Simulation summary

ordered BSe<sub>0.25</sub>S<sub>0.75</sub> (space group R-3m, No. 166) by DFT-HSE06 → calculated energy gap 2.85 eV
ScMoO<sub>4</sub> (space group P-1, No. 2) by r²SCAN, of the electrons alone, at long wavelengths → birefringence Δn 0.494, RI 2.608
SrSnP2Se6 (space group P21) by DFT-HSE06 → calculated minimum direct band gap 2.76 eV
ThAlH<sub>2</sub> (space group Cmcm, No. 63) by r²SCAN+rVV10, from the Fermi surface → average plasma frequency 4.93 eV